{"formula": "Gd2HgPtAl8Ge4", "sg": "C2/m", "xc": "HSE06", "D(E) averaged from about 0.4 eV below to about 0.4 eV above EF [states/eV per atom]": 0.178, "DOS spin polarization near EF [%]": 10.28, "maximum spin magnetic moment on a single atom [μB]": 7.122}
{"formula": "Ba6Re2N6O", "sg": "No. 148", "case": "-0.8% biaxial strain in the (0001) plane", "xc": "r2SCAN", "remark": "doubtful: the run may have ended in a false, metastable or unconverged electronic or spin state", "D(E) averaged from about 0.4 eV below to about 0.4 eV above EF [states/eV per atom]": 0.532, "maximum spin magnetic moment on a single atom [μB]": 0.000}
{"formula": "La6PAs5", "sg": "No. 12", "xc": "PBEsol", "D(E) averaged from about 0.4 eV below to about 0.4 eV above EF [states/eV per atom]": 0.180}
{"formula": "ZrSn3S7Te", "sg": "P3m1", "case": "on the lattice of TiSn3S7Te", "xc": "rev-vdW-DF2", "D(E) averaged from about 0.4 eV below to about 0.4 eV above EF [states/eV per atom]": 0.234}
{"formula": "RuCo3Si8", "sg": "Cmmm", "xc": "LDA", "D(E) averaged from about 0.4 eV below to about 0.4 eV above EF [states/eV per atom]": 0.412}
{"formula": "Mn3Pt4Ni4", "sg": "No. 71", "case": "-2.25% biaxial strain in the (001) plane, other dimensions held", "xc": "PBEsol", "remark": "not the ground state", "D(E) averaged from about 0.4 eV below to about 0.4 eV above EF [states/eV per atom]": 1.350, "DOS spin polarization near EF [%]": 30.39, "maximum spin magnetic moment on a single atom [μB]": 2.811, "E_strained − E_unstrained [meV atom⁻¹]": 16.73, "mean biaxial stress (tension positive) [GPa]": -10.69}
{"formula": "CrPt4", "sg": "No. 2", "case": "-3.6% biaxial strain in the (100) plane", "xc": "PBEsol", "D(E) averaged from about 0.4 eV below to about 0.4 eV above EF [states/eV per atom]": 1.152, "maximum spin magnetic moment on a single atom [μB]": 1.989, "E_strained − E_unstrained [meV atom⁻¹]": 48.38, "mean biaxial stress (tension positive) [GPa]": -15.21}
{"formula": "MgIrAgIn", "sg": "No. 216", "xc": "LDA", "D(E) averaged from about 0.4 eV below to about 0.4 eV above EF [states/eV per atom]": 0.399}
{"formula": "Pb4GeSi7", "sg": "P3m1", "xc": "WC", "remark": "doubtful: the cell's symmetry or starting geometry may have kept it from a lower structure", "D(E) averaged from about 0.4 eV below to about 0.4 eV above EF [states/eV per atom]": 0.412}
{"formula": "Ni4Co4Si3Ge", "sg": "No. 6", "xc": "r2SCAN", "D(E) averaged from about 0.4 eV below to about 0.4 eV above EF [states/eV per atom]": 0.769}
{"formula": "Hf2Nb2WC5", "sg": "No. 160", "case": "R3m order with 20% unlike pairs", "xc": "r2SCAN+SOC", "D(E) averaged from about 0.4 eV below to about 0.4 eV above EF [states/eV per atom]": 0.276}
{"formula": "Au2ClF3", "sg": "No. 5", "case": "C2 order with 50% unlike pairs", "xc": "r2SCAN+D3(BJ)", "D(E) averaged from about 0.4 eV below to about 0.4 eV above EF [states/eV per atom]": 0.385}
{"formula": "TaAu6Ni", "sg": "P4/mmm", "xc": "AM05", "D(E) averaged from about 0.4 eV below to about 0.4 eV above EF [states/eV per atom]": 1.104}
{"formula": "Nb3WPt4Si4", "sg": "No. 6", "xc": "WC", "D(E) averaged from about 0.4 eV below to about 0.4 eV above EF [states/eV per atom]": 0.552}
{"formula": "NbPt3S3Se5", "sg": "No. 156", "xc": "r2SCAN+D3(BJ)", "D(E) averaged from about 0.4 eV below to about 0.4 eV above EF [states/eV per atom]": 0.293}
{"formula": "Cu2ZnGeSTe3", "sg": "Amm2", "case": "at 6 GPa", "xc": "HSE06", "D(E) averaged from about 0.4 eV below to about 0.4 eV above EF [states/eV per atom]": 0.157}
{"formula": "Au3Ag4Cu2Bi3", "sg": "No. 156", "xc": "r2SCAN", "remark": "doubtful", "D(E) averaged from about 0.4 eV below to about 0.4 eV above EF [states/eV per atom]": 0.271}
{"formula": "RuBi6O12", "sg": "R-3", "xc": "r2SCAN", "D(E) averaged from about 0.4 eV below to about 0.4 eV above EF [states/eV per atom]": 0.188, "DOS spin polarization near EF [%]": 83.19, "maximum spin magnetic moment on a single atom [μB]": 1.451}
{"formula": "Zr2TiCo3Cu6", "sg": "No. 69", "xc": "PBEsol", "D(E) averaged from about 0.4 eV below to about 0.4 eV above EF [states/eV per atom]": 0.389}
{"formula": "CoNi3Si4", "sg": "No. 26", "case": "-4.5% biaxial strain in the (001) plane", "xc": "WC", "D(E) averaged from about 0.4 eV below to about 0.4 eV above EF [states/eV per atom]": 0.286}
{"formula": "Au3Ag4Pd2In3", "sg": "No. 156", "xc": "r2SCAN+rVV10", "D(E) averaged from about 0.4 eV below to about 0.4 eV above EF [states/eV per atom]": 0.312}
{"formula": "CrNi2Al3", "sg": "No. 123", "case": "+1% biaxial strain in the (001) plane", "xc": "PBEsol", "remark": "not the ground state", "D(E) averaged from about 0.4 eV below to about 0.4 eV above EF [states/eV per atom]": 0.614, "maximum spin magnetic moment on a single atom [μB]": 1.951, "E_strained − E_unstrained [meV atom⁻¹]": 0.528, "mean biaxial stress (tension positive) [GPa]": 0.685}
{"formula": "Au4SnGeSb2", "sg": "Imma", "case": "Imma order with 62% unlike pairs", "xc": "PBEsol", "D(E) averaged from about 0.4 eV below to about 0.4 eV above EF [states/eV per atom]": 0.422, "highest phonon frequency at q = 0 for the cell used in the calculation [cm-1]": 148.0}
{"formula": "Fe2GaC", "sg": "P-6m2", "case": "-3% biaxial strain in the (10-10) plane, other dimensions held", "xc": "r2SCAN", "D(E) averaged from about 0.4 eV below to about 0.4 eV above EF [states/eV per atom]": 0.445, "maximum spin magnetic moment on a single atom [μB]": 1.522, "E_strained − E_unstrained [meV atom⁻¹]": 29.44, "mean biaxial stress (tension positive) [GPa]": -16.20}